Formula & Symmetry & Method & Absorption of a small sphere in water (400 to 700 nm) [μm²/μm³] & Absorption of a small sphere in water (700 to 1350 nm) [μm²/μm³] \\
\hline
PdSi & P4/nmm, No. 129 & r2SCAN & 11 & 6.5 \\